Computed values

In2AlGaS4 [P1]; DFT (PBEsol); conduction-band effective mass: 0.23 m_e
γ''-NbNi3 [I4/mmm], uniaxial ε_[110] = +1%, ε⊥ = 0; DFT (PBEsol); mean density of states in a window of roughly ±0.2 eV centred on EF: 0.423 states/eV per atom; ⟨vF⟩: 3.986 10⁵ m/s; energy relative to the unstrained structure: 1.413 meV per atom; longitudinal stress in uniaxial tension (+) or compression (−): 3.692 GPa
tetragonal Ca2Ni [I4/mcm]; DFT (r2SCAN); E_form: 0.03 eV per atom
rhombohedral LiGeP [R3m]; BEEF-vdW; conduction-band effective mass: 0.29 m_e
orthorhombic Ca2AuZn2 [Immm]; DFT (r2SCAN); mean density of states in a window of roughly ±0.2 eV centred on EF: 0.554 states/eV per atom; unscreened plasma energy averaged over polarisation directions: 5.148 eV; direction-averaged ρλ: 12.77 10⁻¹⁶ Ω m²
orthorhombic AgAl5 [Pmmm]; DFT (r2SCAN) (remark: doubtful); mean density of states in a window of roughly ±0.2 eV centred on EF: 0.311 states/eV per atom
rhombohedral CuAlSe2 [R3m]; rev-vdW-DF2; mean density of states in a window of roughly ±0.2 eV centred on EF: 0.091 states/eV per atom
rhombohedral InGa3Sb2As2 [R3m]; r2SCAN+D3(BJ); mean density of states in a window of roughly ±0.2 eV centred on EF: 0.022 states/eV per atom
rhombohedral Al2AsSb [R3m]; PET-OMat-S (machine-learned potential) (remark: without LO-TO splitting); highest Γ-point phonon frequency: 356 cm⁻¹
rhombohedral AgAl4 [R-3m], under uniaxial strain of -2% in the [11-20] direction; DFT (r2SCAN); c-axis lattice parameter: 34.24 Å; density: 4.455 g/cm³; mean distance to the closest neighbouring atom: 2.811 Å; shortest Ag–neighbor distance in the first coordination shell: 2.812 Å; first-shell Ag bond distance (max.): 2.871 Å; average transverse strain: 0.679 %
tetragonal Ta2Ru3Al [P4/mmm]; SevenNet-l3i5 (machine-learned potential) (remark: without LO-TO splitting); highest Γ-point phonon frequency: 371 cm⁻¹
rhombohedral CuZr2N [R-3m]; DFT (PBEsol); c13: 107.2 GPa; c33: 202.3 GPa; c44: 93.23 GPa; unscreened plasma energy averaged over polarisation directions: 3.472 eV; unscreened plasma energy in the basal plane: 3.569 eV; c-axis Drude plasma frequency: 3.269 eV
MgLaLuSiO6 [R3]; MACE-MPA-0 (machine-learned potential); polycrystalline transverse sound velocity: 3.480 km s⁻¹; Debye temperature from elastic wave velocities: 517.7 K
rhombohedral Ge3Si4C7 [R3m]; MACE-MPA-0 (machine-learned potential); bulk elastic modulus: 190 GPa
Nb3Au [Pm-3n]; r2SCAN+rVV10; mean density of states in a window of roughly ±0.4 eV centred on EF: 1.130 states/eV per atom
tetragonal Ru3CuAl4 [P4/mmm]; DFT (r2SCAN); length of lattice vector a: 4.192 Å; c-axis lattice parameter: 5.994 Å; density: 7.482 g/cm³; mean distance to the closest neighbouring atom: 2.562 Å